DFT results

- FePt$_2$O$_6$ (P$\bar{3}$1m), calculated at 600 K: DFT-r2SCAN (remark: metallic, and in good metals electrons carry most of the heat; the lattice part leaves out scattering by electrons, so may be too high) a-axis lattice thermal conductivity 5.3 W m-1 K-1, b-direction phonon thermal conductivity k$_{ph}$ 5.3 W m-1 K-1, LTC along the c-axis 3.1 W m-1 K-1